{"formula": "the aqueous equilibrium [HfF(OH)(H2O)5]²⁺ ⇌ [HfF(OH)2(H2O)4]⁺ + H⁺", "xc": "DLPNO-CCSD(T)/CBS//B3LYP-D4 plus ωB97M-V/SMD solvation with no outer waters and a literature proton hydration energy", "remark": "the same calculation in ωB97M-V/SMD missed its lab check; the method's mean absolute error on like measurements is 4.4 log units", "acid dissociation constant (pKa) at 25 °C": 0.1}
{"formula": "(2×2)-O/Ru(0001) with 1/4 ML of O at hcp sites", "case": "reaction Ru(EtCp)2 → C14H17Ru* + H* (by C-H scission, on the surface's metal atoms; Ru(EtCp)2 = bis(ethylcyclopentadienyl)ruthenium), supercell area of 1.01 nm²", "xc": "rev-vdW-DF2//r2SCAN+rVV10", "remark": "r2SCAN+rVV10 missed its lab check on barriers; crowded by its periodic images", "activation energy from the adsorbed state [eV]": 0.38}
{"formula": "ZnGaInO4", "sg": "P2/m, monoclinic", "case": "N atom occupying an O lattice site paired with antisite Ga on the Zn sublattice, Ga and Zn ordered in rows, charge +1, spin 1/2, on the O site with 2 Ga and 2 Zn at a mean 2.03 Å, about Cs symmetry, nucleus: Ga with 4 O at 1.87 to 2.17 Å and 1 N at 1.96 Å, 1.96 Å from the atom with the most spin, mean of 2 alike", "xc": "PBEsol on HSE06 geometries", "⁶⁹Ga quadrupole coupling constant [MHz]": 12.5, "N↑ − N↓ in the atom's Voronoi cell [electrons]": -0.006}
{"formula": "N adatom overlayer on Si-terminated TiSi2(111) (C54 phase)", "case": "A = 1.36 nm²", "xc": "optB88-vdW//rev-vdW-DF2", "remark": "not checked against measurements; the surface itself rearranges; at best metastable in rev-vdW-DF2; lies above a mixture of thinner and denser layers in rev-vdW-DF2", "mean energy of formation per adsorbate from N2(g) at 11.0 per nm² [eV]": -1.23}
{"formula": "CH3C(O)2CHC(CH2)O adsorbed on Mo(111)", "xc": "RPBE//rev-vdW-DF2", "remark": "the same calculation in rev-vdW-DF2 missed its lab check", "ΔE_form with CH4, H2O and H2 gases as the energy reference [eV]": 4.68}
{"formula": "ordered Hf0.5Zr0.5O2", "sg": "Cmmm, orthorhombic", "case": "Al atom occupying a Hf lattice site, Δμ_i = 0 for all elements, relative to the elemental phases", "xc": "DFT-HSE06", "remark": "a hybrid suits this metal reservoir poorly; not checked against measurements", "energy of defect formation with the Fermi level at the gap centre [eV]": 3.31, "energetically most favorable charge state, Fermi level halfway between VBM and CBM [e]": -1, "formation energy E_f of the defect with charge -1 for a Fermi level at the top of the valence band [eV]": 5.97}
{"formula": "gas-phase electron-impact dissociative ionization e + VCl3(SH) → VCl2(SH)⁺ + Cl + 2e", "xc": "CCSD(T)//ωB97X-D3(BJ)", "remark": "not checked against measurements; some of this molecule's thresholds have a large triples correction; spin-contaminated", "thermochemical onset at 0 K [eV]": 12.18}
{"formula": "bare α-Al2O3(0001)", "case": "ordered monolayer of the carboxylic acid C9H18O2 (R-COOH → RCOO* + H*, R = octyl, H* on a surface anion)", "xc": "optB88-vdW on rev-vdW-DF2 geometries", "remark": "not checked against measurements; a small difference, which magnifies errors", "energy change per molecule added on taking the packing density from 2.56 to 3.41 per nm² (negative if energy is released) [eV]": -3.6, "energy change per molecule added on taking the packing density from 3.41 to 5.11 per nm² (negative if energy is released) [eV]": -2.9}
{"formula": "monoclinic HfO2", "sg": "P21/c, monoclinic", "case": "O vacancy defect paired with a Si atom occupying a Hf lattice site, ground-state configuration in each charge state", "xc": "DFT-HSE06", "remark": "not checked against measurements", "relaxation volume of the defect with charge +2, electron chemical potential at the VBM [Å³]": -1.6, "relaxation volume in charge state +2 with the Fermi level at the conduction band minimum [Å³]": -1.5, "formation energy shift per percent of tensile biaxial (001) strain, q = +2, at E_F = E_V [meV/%]": 181, "formation energy change per unit tensile strain under [100] uniaxial stress, q = +2, E_F at the valence band maximum [meV/%]": 76}
{"formula": "an extra H atom in amorphous WN", "case": "mean over cells, at the most stable site", "xc": "DFT-r2SCAN", "remark": "a learned potential made the glass", "distance from H to the nearest host atom [Å]": 1.03, "coordination number of H": 1}
{"formula": "pristine W(110)", "case": "MoCl5 adsorbed on a full inhibitor layer of thiophene (bound by thiophene → C4H4S*; 2.7 per nm²), less one molecule per cell,, supercell area of 1.48 nm²", "xc": "transition-state theory on r2SCAN+rVV10", "remark": "not checked against measurements; with estimated vibrations", "Arrhenius activation energy for molecular desorption (400 °C) [eV]": 4.43, "log10(ν_des / s⁻¹) for desorption of the intact molecule at 400 °C": 18.7, "lg(k_des/s⁻¹), molecular desorption, T = 250 °C": -24.0, "lg(k_des/s⁻¹), molecular desorption, T = 400 °C": -14.5, "lg(k_des/s⁻¹), molecular desorption, T = 550 °C": -8.5}
{"formula": "SiH2Cl2/Si(100)-(2×1) with OH and H on opposite ends of each dimer and every OH on the same side of the row", "case": "associative (non-dissociative) adsorption at 0.85 nm⁻²", "xc": "HSE06-D3//r2SCAN+rVV10", "remark": "not checked against measurements", "adsorption energy (negative if bound) [eV]": -0.56}
{"formula": "Cl⁺ fragment ion production via e⁻ + RuCl(OH) → Ru(OH) + Cl⁺ + 2e⁻ in the gas phase", "xc": "CCSD(T)//ωB97X-D3(BJ)", "remark": "not checked against measurements", "thermochemical onset at 0 K [eV]": 17.21}
{"formula": "1T-ZrS2 (monolayer, free-standing), defect: Al adatom", "xc": "dielectric-dependent range-separated hybrid r2SCAN", "remark": "a further charge may be stable", "ground-state charge for electron chemical potential at midgap [e]": 2, "stable charge state, max. [e]": 2, "most negative thermodynamically stable charge [e]": 0.00}
{"formula": "(101) surface of α-cristobalite SiO2 with 4.9 Q³ silanols/nm²", "case": "band of the Si-O stretch of O bonded to two Si (mixed with the O-Si stretch of SiH3 bonded to O; one mode per cell) at the reacting site before the step O-SiH3* + H2O → O-SiH2(OH)* + H2 (earlier: SiH3(NiPr2) binds at O-H and loses NiPr2 as HNiPr2), simulation cell of 1.6 nm²", "xc": "r2SCAN+rVV10", "remark": "not checked against measurements", "absolute IR intensity A per cell (E-field perpendicular to the surface) [km/mol]": 230}
{"formula": "pristine Cu(111)", "case": "HfCl4 adsorbed on a full inhibitor layer of butyl(dimethylamino)dimethylsilane (bound by SiMe2(nBu)(NMe2) → SiC8H20N* + ½ H2; 1.3 per nm²), less one molecule per cell,, supercell area of 1.48 nm²", "xc": "r2SCAN+rVV10", "shortest Cl–Cu distance between the molecule and the surface (Cl in the molecule, Cu in the surface) [angstrom]": 2.46, "shortest Hf–Cu distance between the molecule and the surface (Hf in the molecule, Cu in the surface) [angstrom]": 2.60, "vertical distance of the precursor's Hf above the undisturbed layer's highest heavy atom [angstrom]": -2.3, "net Bader charge on the adsorbed molecule [e]": -0.31}